{"formula": "4H-SiC", "sg": "P63mc", "case": "Sc on Si's site next to interstitial C, 4H polytype, charge -2, spin 1/2, on the quasi-cubic site of Si, about Cs symmetry, nucleus: Si with 4 C at 1.73 to 1.88 Å, 1.73 Å from the atom with the most spin, mean of 2 alike", "xc": "r2SCAN on HSE06 geometries", "spin density integrated over the atom's Voronoi cell [electrons]": 0.023}
{"formula": "wurtzite AlN", "sg": "P63mc", "case": "Mg on Al's site next to Si on Al's site, charge +1, spin 1/2, about C1 symmetry, nucleus: Al with 4 N at 1.89 to 1.90 Å, 2.87 Å from the atom with the most spin", "xc": "HSE06", "spin density integrated over the atom's Voronoi cell [electrons]": -0.004, "s-projected spin magnetization within the atom's PAW sphere [electrons]": 0.001, "spin-up minus spin-down p occupation in the atom's PAW sphere [electrons]": -0.001, "N_d↑ − N_d↓ in the atom's PAW sphere [electrons]": -0.001}